Calculated properties

silicon at the coincidence-lattice interface of molybdenum (110) with the nitrogen-terminated (111) face of TiN (solute coverage 1 atom per 0.98 nm², 14:13 coincidence cell, 0.8° rotation, TiN strained 0.2% and -2.7%) was studied in DFT-PBEsol (remark: not checked against measurements; an idealized interface, with no sites tried inside the TiN), where its segregation energy at the most stable site, relative to a substitutional site in bulk Mo (negative = favorable segregation) equals -0.22 eV.
Re at the Σ11 (332) symmetric tilt grain boundary about [1-10] in bcc Mo (0.93 nm² per solute atom) was studied in DFT-PBEsol (remark: the same calculation in r2SCAN missed its lab check), where its segregation energy at the most stable site, relative to a substitutional site in bulk Mo (negative = favorable segregation) equals -0.48 eV.